| formula | symmetry | theory | result |
|---|---|---|---|
| C₁₉H₁₃ClO | Pc | r2SCAN+rVV10 shifted to the HSE06 gap | refractive index at 589 nm (at 23° from c) 1.59; refractive index at 589 nm (along b) 2.29; refractive index at 589 nm (at 29° from a) 2.35 |
| Ba₂CePuO₆ | P2₁/c | r2SCAN shifted to the HSE06 gap | refractive index at 589 nm (along b) 2.11; refractive index at 589 nm (nearly perpendicular to the bc plane) 2.13; refractive index at 589 nm (at 4° from c) 2.16 |
| K₃TlY₂O₆ | C2/m | r2SCAN shifted to the HSE06 gap | refractive index at 589 nm (perpendicular to the ab plane) 1.90; refractive index at 589 nm (along b) 2.03; refractive index at 589 nm (along a) 2.03 |
| NaTl₂InBr₄ | P2/m | r2SCAN+rVV10 shifted to the HSE06 gap | refractive index at 589 nm (at 22° from c) 2.42; refractive index at 589 nm (along b) 2.43; refractive index at 589 nm (at 41° from a) 2.45 |
| C17H15N3O4S | P-1 | r2SCAN+rVV10 shifted to the HSE06 gap | refractive index at 589 nm (at 17° from a) 1.73; refractive index at 589 nm (at 54° from c) 1.88; refractive index at 589 nm (at 41° from c) 2.24 |
| Nd2USe5 | Pnma | r2SCAN+rVV10 shifted to the HSE06 gap | refractive index at 589 nm (along a) 3.08; refractive index at 589 nm (along b) 3.56; refractive index at 589 nm (along c) 3.17 |
| Rb₂GeS₃ | C2/m | r2SCAN+rVV10 shifted to the HSE06 gap | refractive index at 589 nm (along b) 1.93; refractive index at 589 nm (at 10° from a) 2.04; refractive index at 589 nm (nearly perpendicular to the ab plane) 2.05 |
| Sr2TeS | P4/mmm | r2SCAN+rVV10 shifted to the HSE06 gap | refractive index at 589 nm (across c) 2.35; refractive index at 589 nm (along c) 2.33 |
| Mg(XeF2)2(AsF6)2 | Pbam | r2SCAN+rVV10 shifted to the HSE06 gap | refractive index at 589 nm (along a) 1.60; refractive index at 589 nm (along b) 1.50; refractive index at 589 nm (along c) 1.42 |
| Tl₃PaBr₇ | Cm | r2SCAN+rVV10 shifted to the HSE06 gap | refractive index at 589 nm (at 55° from a) 1.99; refractive index at 589 nm (at 18° from c) 1.99; refractive index at 589 nm (along b) 2.02 |
| PaON | Pnma | r2SCAN shifted to the HSE06 gap | refractive index at 589 nm (along a) 2.86; refractive index at 589 nm (along b) 2.83; refractive index at 589 nm (along c) 2.81 |
| PaTeI₂ | Cm | r2SCAN+rVV10 shifted to the HSE06 gap | refractive index at 589 nm (along b) 2.51; refractive index at 589 nm (along a) 2.67; refractive index at 589 nm (perpendicular to the ab plane) 2.62 |
| FrTaTeO₆ | P312 | r2SCAN shifted to the HSE06 gap | refractive index at 589 nm (across c) 1.86; refractive index at 589 nm (along c) 1.76 |
| CuTaF₆ | R-3 | r2SCAN shifted to the HSE06 gap | refractive index at 589 nm (across c) 1.96; refractive index at 589 nm (along c) 2.06 |
| C₁₃H₁₃ClN₂O | P-1 | r2SCAN+rVV10 shifted to the HSE06 gap | refractive index at 589 nm (at 26° from a) 1.62; refractive index at 589 nm (at 51° from c) 2.27; refractive index at 589 nm (at 26° from b) 2.58 |
| Na₂LiMnF₆ | P2₁/c | r2SCAN+U shifted to the HSE06 gap | refractive index at 589 nm (at 10° from a) 1.44; refractive index at 589 nm (along b) 1.47; refractive index at 589 nm (at 24° from c) 1.49 |